Sc3Rh4Bi (space group R-3m, #166) by r²SCAN => interband ε2 (0.5 eV) 40, interband ε2 (0.75 eV) 41, interband ε2 (1 eV) 37, interband ε2 (1.25 eV) 32, interband ε2 (1.5 eV) 20, interband ε2 (2 eV) 16
La2C (space group R-3m, #166) by r²SCAN+rVV10 => interband ε2 (0.5 eV) 51, interband ε2 (0.75 eV) 23, interband ε2 (1 eV) 10, interband ε2 (1.25 eV) 7.6, interband ε2 (1.5 eV) 7.0, interband ε2 (2 eV) 21
MnNiZn2 (space group Fm-3m) by r²SCAN => interband ε2 (3 eV) 12, interband ε2 (5 eV) 5.3
Hf2Pd4Au3 (space group C2/m, #12) by r²SCAN => interband ε2 (0.5 eV) 56, interband ε2 (0.75 eV) 27, interband ε2 (1 eV) 18, interband ε2 (1.25 eV) 18, interband ε2 (1.5 eV) 16, interband ε2 (2 eV) 20
Sr2Zn3Al4Sn (space group P-4m2, #115) by r²SCAN => interband ε2 (3 eV) 20, interband ε2 (5 eV) 5.4
Sr8Al (space group I4/mmm, #139) by r²SCAN => interband ε2 (0.5 eV) 74, interband ε2 (0.75 eV) 45, interband ε2 (1 eV) 22, interband ε2 (1.25 eV) 16, interband ε2 (1.5 eV) 13, interband ε2 (2 eV) 8.0
Ca3Zn2 (space group P42/mnm, #136) by r²SCAN => interband ε2 (0.5 eV) 98, interband ε2 (0.75 eV) 87, interband ε2 (1 eV) 37, interband ε2 (1.25 eV) 23, interband ε2 (1.5 eV) 16, interband ε2 (2 eV) 7.3
CaNi2H6 (space group P6/mmm, #191) by r²SCAN => interband ε2 (0.5 eV) 5.4, interband ε2 (0.75 eV) 9.0, interband ε2 (1 eV) 9.7, interband ε2 (1.25 eV) 7.5, interband ε2 (1.5 eV) 6.1, interband ε2 (2 eV) 4.2